Simulation summary

At the optB88-vdW//rev-vdW-DF2 level, P2 adsorbed on Si-terminated C54-TiSi2(111) (remark: the same calculation in rev-vdW-DF2 missed its lab check; some starts fell apart, so it may be short-lived) shows a ΔE_form (ref. PH3(g) and H2(g)) of -1.34 eV.

At the r²SCAN level, a Co(Si) center in 4H-carborundum (ground-state structure at each charge state q) (remark: the spin is unsure; not checked against measurements) shows a relaxation volume at charge -1, Fermi level at the top of the valence band of 3.4 Å3, a trace of the relaxation volume tensor for q = -1, EF at the CBM of 3.1 Å3, a linear strain dependence of the formation energy under in-plane biaxial tension on (001), defect charge -1, Fermi level pinned at the valence band edge of -54 meV/%, a lowest slope of formation energy vs. tensile strain among defect orientations, uniaxial stress along [100], charge -1, Fermi level at the valence band maximum of -28 meV/% and an upper limit over orientations of the formation energy vs. tensile strain slope, uniaxial stress along [100], charge -1, Fermi energy at the valence band edge of -9 meV/%.

At the rev-vdW-DF2//r²SCAN+rVV10 level, (cyclopentadienyl)tris(dimethylamido)hafnium adsorbed on a full inhibitor layer of 1,3-dimethylimidazol-2-ylidene (bound by IMe → C5H7N2* + ½ H2; 3.4 per nm²) on bare Cu(111) slab (in-plane cell area 1.48 nm²) (remark: not checked against measurements) shows a molecular adsorption energy (negative if bound) of -0.70 eV.

According to ωB97M-V//r²SCAN+rVV10, the reaction [C4H10O3Si]H* + RuO4 → [C4H10O3Si]ORuO2(OH)* at a full inhibitor layer of butyltrihydroxysilane (bound by Si(nBu)(OH)3 → SiC4H11O3* + H*; 2.8 per nm²) on methylated amorphous SiO2 as a model for SiOCH, with 2.8 Si–CH3 nm⁻² and 1.4 OH nm⁻² (in-plane cell area 1.45 nm²) (remark: not checked against measurements; one patch of a glass that a learned potential made; the slab may have a lower form) has a ΔE_rxn (separated reactants → adsorbed products) of -2.17 eV.

At the r²SCAN+rVV10 level, a shorted PbTiO3 FeCAP (P4mm phase, (001) orientation) with RuO2-terminated SrRuO3(001) on both sides (monodomain ferroelectric of 25 cation planes with PbO terminations, cubic-perovskite-type SrRuO3 epitaxially strained to it, atomically sharp interfaces) (remark: not checked against measurements) shows a perpendicular strain ε⊥ at the centre of the film, measured from bulk with the same in-plane lattice of -1.8 % and a mean out-of-plane polar cation–anion off-centring in the bulk material of 0.41 angstrom.

According to LAK on r²SCAN geometries, an O atom (bonded to 3 Ga; 2.48 Å from the defect) at interstitial H (charge -1; as H on metal; nearest metals Zn at 1.6 Å, Ga at 2.0 Å, Zn at 2.2 Å, Zn at 2.8 Å and Ga at 2.9 Å) in non-crystalline InGaZnO4 formed by cooling at 3 kelvin per picosecond (remark: such values missed their lab check; a learned potential made the glass; usually not the lowest form at this charge) has a ¹⁷O QCC (C_Q) of 5.89 MHz.

At the HSE06 level, ZrO2:Sr (Pca2₁, 3.12% cation-site substitution, 1.56% of O sites vacant for charge balance) (stress-free, one Zr31SrO63 SQS, monodomain, 1 = long axis, 3 = polarization direction with fluorite as the nonpolar reference) (remark: not checked against measurements) shows a stiffness coefficient C11 of 335 GPa, a stiffness coefficient C22 of 379 GPa, a stiffness coefficient C33 of 379 GPa, a stiffness coefficient C23 of 124 GPa, a stiffness coefficient C13 of 99 GPa and a stiffness coefficient C12 of 129 GPa.

At the ωB97M-V//ωB97X-D3(BJ) level, the gas-phase dissociation SiH2(nBu)⁺ → SiH2⁺ + nBu (remark: not checked against measurements) shows a dissociation energy at 0 K of 5.03 eV.

At the ωB97M-V//ωB97X-D3(BJ) level, the gas-phase dissociation WO2(OEt)2⁻ → WO2(OEt) + OEt⁻ (remark: not checked against measurements) shows a dissociation energy at 0 K of 3.95 eV.

According to r²SCAN, an O vacancy (charge +1; the missing O was bonded to 3 Ga; nearest metals Ga at 1.8 Å, Ga at 1.9 Å, Ga at 2.5 Å, Zn at 3.1 Å and Ga at 3.4 Å) in non-crystalline Ga-Zn oxide of metal composition Ga:Zn = 5:1 (remark: not checked against measurements; a learned potential made the glass; this form is never the stable one in HSE06) has a standard deviation of the complete electron paramagnetic resonance line shape from hyperfine coupling to indium, gallium and hydrogen nuclei of 80.2 mT, an overall ESR hyperfine broadening from In, Ga and H nuclei (standard deviation σ, single dominant nucleus excluded) of 22.0 mT and a spin PR (fraction of the ~170-atom supercell) of 0.036.

According to r²SCAN, a •C≡Si3 center with F added close to the interface of Al2O3 with (0001)-oriented 4H-SiC (1.0 Å from the Al2O3/4H-SiC(000-1) C-face interface (interface 2), on the 4H-SiC side) (remark: one site in one model; a lower structure may be missing; the passivant doesn't stay bonded at the defect; the defect moves or rebonds away from this site; the same calculation in HSE06 missed its lab check) has a Fermi level above the 4H-SiC VBM at which charge states 0 and -1 have equal formation energy of 0.32 eV and a Fermi level above the 4H-SiC VBM at which charge states -1 and -2 have equal formation energy of 0.64 eV.

According to r²SCAN, Li on Ta's site in amorphous TaN (mean over sites) (remark: not checked against measurements; a learned potential made the glass) has a substitutional energy with respect to bulk lithium and bulk tantalum of 0.12 eV.